Compound  Symmetry  System  Functional  Remark  Formation enthalpy [eV]
TaFe2Ni9  P4/mmm  neutral Ni vacancy (site 1 of 4), 48-atom cell, from the pure elements  DFT (r2SCAN)  -  1.70
La₂Rh₃AuSb₄  No. 115  neutral Rh on the Sb site (Rh_Sb) (site 3 of 3), 30-atom cell, from the pure elements  hybrid DFT (HSE06)  doubtful: it includes the strain energy of another functional's geometry  2.99
Ba₂Cu₂CoO₂S₂  No. 139  neutral Cu vacancy (V_Cu), 36-atom cell, from the pure elements  DFT (r2SCAN)  -  -0.04
LaSc2Zn  P4/mmm  neutral La-on-Sc antisite, 32-atom cell, from the pure elements  DFT (r2SCAN)  -  0.17
Sc₃Ag₃InSe₈  No. 166  neutral Sc self-interstitial (Scᵢ), 30-atom cell, from the pure elements  r2SCAN+D3(BJ)-ATM  -  -4.66
Sr₆Mg₂N  No. 225  neutral Sr vacancy (V_Sr), 36-atom cell, from the pure elements  DFT (r2SCAN)  -  1.12
Pd5HgAs  P4/mmm  neutral B interstitial, 28-atom cell, from the pure elements  MACE-MPA-0 (machine-learned potential)  -  0.60
BaPt₂As₂  No. 139  neutral Pt on the As site (Pt_As) (6-fold site), 30-atom cell, from the pure elements  DFT (r2SCAN)  -  0.91
RbNa₂Cu₃P₂  No. 166  neutral Na vacancy (V_Na), 32-atom cell, from the pure elements  SevenNet-l3i5 (machine-learned potential)  -  0.94
MoCr₄Ir  No. 216  neutral Mo on the Ir site (Mo_Ir), 24-atom cell, from the pure elements  DFT (PBEsol)  -  0.88
Pt5GaP  P4/mmm  neutral Ga vacancy, 28-atom cell, from the pure elements  DFT (PBEsol)  -  2.64
In₂Ga₅Sb₇  No. 160  neutral Ga vacancy (V_Ga) (site 4 of 5), 42-atom cell, from the pure elements  hybrid DFT (HSE06)  doubtful: it includes the strain energy of another functional's geometry  3.02
Y2RuCoSi2  P-4m2  neutral Si-on-Co antisite, 24-atom cell, from the pure elements  DFT (PBEsol)  -  1.16
MgLa2Sn9  P4/mmm  neutral Sn vacancy (site 1 of 4), 24-atom cell, from the pure elements  hybrid DFT (HSE06)  doubtful: it includes the strain energy of another functional's geometry  0.41
PdCu  No. 166  neutral C at an interstitial site (Cᵢ), 32-atom cell, Pd-rich  hybrid DFT (HSE06)  doubtful: it includes the strain energy of another functional's geometry  2.05
Ba₂AgGa₄Ge₃  No. 115  neutral Ga self-interstitial (Gaᵢ), 30-atom cell, from the pure elements  hybrid DFT (HSE06)  doubtful: it includes the strain energy of another functional's geometry  1.40
CoNi7  Fm-3m  neutral Ni vacancy (next to 12 Ni), 32-atom cell, Ni-rich  GAM  doubtful: it includes the strain energy of another functional's geometry  1.97
Ti5Ru6Al  Immm  neutral Ru vacancy (next to 1 Al and 7 Ti), 24-atom cell, from the pure elements  hybrid DFT (HSE06)  doubtful: it includes the strain energy of another functional's geometry  4.04
NaGeBiTe₃  No. 156  neutral Ge self-interstitial (Geᵢ), 24-atom cell, from the pure elements  BLYP  doubtful: it includes the strain energy of another functional's geometry  2.87
YNi₂In  No. 194  neutral Ni vacancy (V_Ni), 32-atom cell, from the pure elements  N12  doubtful: it includes the strain energy of another functional's geometry  0.95
Cs₄Sb₂O₅  No. 8  neutral Sb vacancy (V_Sb) (site 2 of 2), 44-atom cell, from the pure elements  TM  doubtful: it includes the strain energy of another functional's geometry  7.16
Cd₂ZnTe₃  No. 1  neutral Cu at an interstitial site (Cuᵢ), 36-atom cell, from the pure elements  DFT (PBEsol)  -  1.97
MnNi₆Zn  No. 123  neutral Ni vacancy (V_Ni) (site 1 of 2), 32-atom cell, from the pure elements  DFT (r2SCAN)  -  1.67
HfZrNb2N4  P3m1  neutral Hf vacancy, 32-atom cell, from the pure elements  DFT (r2SCAN)  -  2.86
NbV₂C₂  No. 166  neutral vanadium vacancy (Vac_V), 35-atom cell, from the pure elements  r2SCAN+SOC  doubtful: it includes the strain energy of another functional's geometry  4.07
Mg₂IrCu₃  No. 166  neutral Mg on the Ir site (Mg_Ir), 24-atom cell, from the pure elements  DFT (r2SCAN)  -  1.18
Hf₂IrAl₃  No. 166  neutral Hf on the Ir site (Hf_Ir), 24-atom cell, from the pure elements  SCAN  doubtful: it includes the strain energy of another functional's geometry  3.27
MgCd₇Se₆Te₂  No. 5  neutral Li at an interstitial site (Liᵢ), 32-atom cell, from the pure elements  hybrid DFT (HSE06)  doubtful: it includes the strain energy of another functional's geometry  0.06
Cd₂SnO₄  No. 55  neutral Ti at an interstitial site (Tiᵢ), 28-atom cell, from the pure elements  DFT (r2SCAN)  -  1.84
TiNbW₂Al₁₂  No. 47  neutral Al vacancy (V_Al) (site 1 of 6), 32-atom cell, from the pure elements  hybrid DFT (HSE06)  doubtful: it includes the strain energy of another functional's geometry  0.79
WMoSSe₂Te  No. 156  neutral S on the W site (S_W) (next to 6 Se), 48-atom cell, from the pure elements  MS0  doubtful: it includes the strain energy of another functional's geometry  5.66
Ba₂Ir₃AgSn₄  No. 115  neutral Ir self-interstitial (Irᵢ), 30-atom cell, from the pure elements  DFT (r2SCAN)  -  1.27